DFT results

Formula, Space group, Case, Method, Remark, Distance between the Pt-Al neighbours that the load stretches most (at 25% tensile strain) [Å], Distance between the Pt-Al neighbours that the load stretches most (at 27.5% tensile strain) [Å], Distance between the Pt-Al neighbours that the load stretches most (at 30% tensile strain) [Å], Distance between the Pt-Al neighbours that the load stretches most (at 32.5% tensile strain) [Å]
platinum dialuminide, Fm-3m, "fluorite lattice, pulled along [221], free to deform laterally and in shear", DFT-r2SCAN, past the first instability in r2SCAN, 3.030, 3.114, 3.200, 3.291